Simulation summary

Ga1 Lu1 Se2 (R-3m, rhombohedral)
functional: r2SCAN meta-GGA
CBM effective mass: 0.54 m_0

Au1 P1 Sr2 (R3m, rhombohedral)
functional: WC
CBM effective mass: 0.30 m_0

Ag1 Cd1 Li1 Se3 Si1 Te1 (P1, triclinic)
functional: TPSS
CBM effective mass: 0.17 m_0

Ca1 Mg1 P1 Sb1 Sr1 (Cmc21, orthorhombic)
functional: DFT-LDA
CBM effective mass: 0.29 m_0

La1 Na1 S1 Se1 (R3m, rhombohedral)
functional: HSE06 hybrid DFT
CBM effective mass: 0.56 m_0

Au2 Bi2 O2 S1 Se1 (P4mm, tetragonal)
functional: r2SCAN meta-GGA
CBM effective mass: 0.26 m_0

Ag1 Cu1 Hg1 S4 Si1 (I-4, tetragonal)
functional: HISS
CBM effective mass: 0.23 m_0

Al3 Ga1 In1 Sb5 (Imm2, orthorhombic)
functional: DFT (PBEsol)
CBM effective mass: 0.06 m_0

K2Ca2BiAs (P4mm)
functional: r2SCAN meta-GGA
CBM effective mass: 0.23 m_0

Zn2Pb2SeS3 (Pm)
functional: r2SCAN+rVV10
CBM effective mass: 0.45 m_0

Cl1 Hf1 S2 Tl1 (P21/m, monoclinic)
functional: DFT-LDA
remark: doubtful
CBM effective mass: 0.82 m_0

Cd3HgZn3S7 (R3m)
functional: r2SCAN meta-GGA
CBM effective mass: 0.16 m_0

As3 Cd3 Ga1 In2 S3 (Cm, monoclinic)
functional: HSE06 hybrid DFT
CBM effective mass: 0.08 m_0

Fr1 Sc1 Se2 (P63/mmc, hexagonal)
functional: DFT (PBEsol)
CBM effective mass: 0.51 m_0

Cd4SSe2Te (P3m1)
functional: mBJ
CBM effective mass: 0.19 m_0

As3 Ga3 In1 Sb1 (Pm, monoclinic)
functional: TASK
CBM effective mass: 0.05 m_0

Br6 Cs1 Rb1 Sn2 (R32, rhombohedral)
functional: r2SCAN meta-GGA
CBM effective mass: 0.25 m_0

SrGe2Br5Cl (Cm)
functional: MS1
remark: doubtful
CBM effective mass: 0.74 m_0

Ca2 O4 Pt1 (Cmmm, orthorhombic)
functional: r2SCAN+D3(BJ)-ATM
CBM effective mass: 1.23 m_0

Se2 Te1 Zn3 (P3m1, trigonal)
functional: optPBE-vdW
CBM effective mass: 0.07 m_0

Zr4S5Se3 (Pm)
functional: rVV10
CBM effective mass: 0.69 m_0

Al4Ga4P3As4Sb (Pm)
functional: DFT (PBEsol)
CBM effective mass: 0.15 m_0

LiVSe3 (Cm)
functional: PBEsol+U
remark: doubtful
CBM effective mass: 1.52 m_0

Al2 Ga3 In2 P7 (R3m, rhombohedral)
functional: DFT (PBEsol)
CBM effective mass: 0.13 m_0